First-principles data

Compound & Symmetry & Functional & B$_0$ [GPa] \\
\hline
orthorhombic Ti$_4$SiB$_7$ & Cmcm, #63 & GGA-PBEsol & 243 \\
monoclinic ordered GeSe$_{0.8}$S$_{0.2}$ & C2/m, #12 & r²SCAN & 63 \\
rhombohedral Ta$_2$Fe$_3$AlSb & R3m, #160 & r²SCAN & 205 \\
monoclinic Cu$_3$TiO$_4$ & P2/m, #10 & r²SCAN+U+rVV10 & 148 \\
hexagonal ordered W$_{0.75}$Mo$_{0.25}$Se$_2$ & P$\bar{6}$m2, #187 & r²SCAN+rVV10 & 52 \\
hexagonal GaAl$_2$C & P6$_3$/mmc, #194 & r²SCAN & 115 \\
tetragonal NiPdSi & P4/nmm, #129 & r²SCAN & 201 \\
hexagonal Sr$_2$PtO$_4$ & P$\bar{6}$2m, #189 & r²SCAN & 128 \\